First-principles data

- monoclinic ZrO2 in P21/c, W on Zr's site, charge +1, spin 1/2, about C1 symmetry, nucleus: Zr with 7 O at 2.04 to 2.27 Å, 3.33 Å from the atom with the most spin: PBEsol on HSE06 geometries (remark: not checked against measurements) quadrupole coupling eQVzz/h of ⁹¹Zr -24.7 MHz